DFT results

formula, space group, case, theory, on-site magnetic moment of the solute [μB], defect-induced change in total magnetic moment [μB]
bcc iron, Im-3m, Pd_Fe, RPBE, 0.5, 1.2
nickel, -, "V_Ni–Pd_Ni pair, ground-state configuration along the migration path", DFT (PBEsol), 0.2, -0.6